Simulation summary

MgCd<sub>2</sub>S<sub>2</sub>Te (P3m1) (at p = 1.5 GPa) was studied in HSE06, where its lowest optical phonon at the zone centre (negative if imaginary) equals 32.89 cm⁻¹.
InP (P63/mmc) (at 2 GPa) was studied in HSE12s, where its lowest optical phonon at the zone centre (negative if imaginary) equals 72.32 cm⁻¹.